Calculated properties

Compound  Symmetry  System  experiment  Functional  Remark  Result
tetragonal KLi2F3  I4/mmm, No. 139  on the lattice of RbLi2F3  -  GW (G0W0 from HSE06)  -  calculated band gap 11.5 eV
monoclinic NiAg3In2  P2/m, No. 10  -  -  DFT (PBEsol)  -  lowest optical phonon at the zone centre (negative if imaginary) 60.24 cm⁻¹
L10 manganese aluminum  -  -  -  DFT-LDA  doubtful: it relaxed to a cell whose proportions differ from the given one's by over 8%  lowest optical phonon at the zone centre (negative if imaginary) 313.4 cm⁻¹
rhombohedral ordered Sc0.5Al0.5N  R-3m, No. 166  -  -  PET-OMAD-S (machine-learned potential)  -  elastic constant C44 146.4 GPa; Poisson's ratio (Hill average) 0.208; longitudinal speed of sound in a polycrystal 10.13 km/s; transverse speed of sound in a polycrystal 6.154 km/s; elastic Debye temperature 948.5 K
chalcopyrite zinc silicon diarsenide  -  at 3 GPa  ZnSiAs2 (chalcopyrite, I-42d) at ambient pressure: smallest direct gap 2.13 eV (300 K, A transition, pseudodirect material)  GW (G0W0 from r²SCAN)  -  calculated smallest direct gap 1.613 eV
PbMgSeTe  R3m  -  -  r2SCAN meta-GGA  doubtful  electron effective mass 0.24 electron masses
TiMn2Ga  Fm-3m  -2.4% biaxial strain in the (001) plane  -  r²SCAN+rVV10  doubtful  volume 14 Å³ per atom
rhombohedral GaAl3SbAs3  R3m, No. 160  -  -  GFN1-xTB (tight binding)  without LO-TO splitting  highest zone-center phonon 349 cm⁻¹
VNb3C2N2  P4/mmm  -  -  r2SCAN meta-GGA  -  volume 11 Å³ per atom
tetragonal CoRu3  P4/mmm, No. 123  -  -  DFT (PBEsol)  -  density of states within about 0.4 eV of the Fermi level 1.242 states/eV per atom; highest zone-centre vibration of the computed cell 249.0 cm⁻¹
triclinic ZrTi4Mn  P-1, No. 2  -  -  r2SCAN meta-GGA  -  density of states within about 0.4 eV of the Fermi level 0.881 states/eV per atom
tetragonal Mg2PAt  I-42d, No. 122  -  -  TASK  -  electron effective mass 0.22 electron masses
monoclinic Al2BNP2  Cm, No. 8  -  -  optPBE-vdW  doubtful  electron effective mass 0.42 electron masses
trigonal Al2NP  P3m1, No. 156  -  -  PET-MAD-S 1.6 (machine-learned potential)  -  shear modulus (Hill average) 63.43 GPa; Young's modulus (Hill average) 162.6 GPa; elastic constant C11 198.9 GPa; elastic constant C12 66.28 GPa; elastic constant C13 87.45 GPa; elastic constant C33 248.2 GPa
rhombohedral MgZrN2  R-3m, No. 166  -  -  r2SCAN meta-GGA  -  lattice constant a 3.212 Å; lattice constant c 15.37 Å; density 5.207 g/cm³; mean distance to the nearest neighbour 2.238 Å; shortest distance from Zr to its first shell of neighbours 2.222 Å; longest distance from Zr to its first shell of neighbours 2.222 Å
trigonal CaInGe  P3m1, No. 156  on the lattice of BaInGe  -  DFT (PBEsol)  -  density of states within about 0.2 eV of the Fermi level 0.487 states/eV per atom; mean Fermi velocity 5.339 10⁵ m/s; Drude plasma energy (mean over directions) 3.683 eV; Drude plasma energy (in the basal plane) 3.409 eV; Drude plasma energy (along c) 4.176 eV; resistivity times mean free path, ρλ (mean over directions) 21.35 10⁻¹⁶ Ω m²
monoclinic K2H2Se  C2/c, No. 15  on the lattice of K2H2Te  -  HSE06 hybrid DFT  -  calculated smallest direct gap 3.752 eV
tetragonal TaNbSi2As2  P4mm, No. 99  -  -  rev-vdW-DF2  -  formation energy -0.5 eV per atom
orthorhombic AgTlTe  Pnma, No. 62  -  -  r2SCAN meta-GGA  without LO-TO splitting  highest zone-center phonon 127 cm⁻¹
tetragonal Cd4SSe2Te  P4mm, No. 99  -  -  DFT (PBEsol)  -  density of states within about 0.2 eV of the Fermi level 0.181 states/eV per atom; shear modulus (Hill average) 21.41 GPa; Young's modulus (Hill average) 56.92 GPa; elastic constant C11 101.7 GPa; elastic constant C12 54.66 GPa; elastic constant C13 46.91 GPa
monoclinic Sr4Mg2BiAsSb2  Pm, No. 6  on the lattice of Ba4Mg2BiAsSb2  -  PET-MAD-S 1.6 (machine-learned potential)  without LO-TO splitting  highest zone-center phonon 260 cm⁻¹
trigonal Pb4Bi  P-3m1, No. 164  -  -  r²SCAN+SOC  -  density of states within about 0.2 eV of the Fermi level 0.592 states/eV per atom
tetragonal TiTaSi  P4/nmm, No. 129  -  -  PBEsol+DMFT  -  largest lasting moment of a d shell in the paramagnet 0.118 μB; largest instantaneous moment of a d shell 1.628 μB; mass enhancement of the quasiparticles 1.119
tetragonal Cs2Rb2OI2  I4/mmm, No. 139  -  -  r2SCAN meta-GGA  -  formation energy -1.6 eV per atom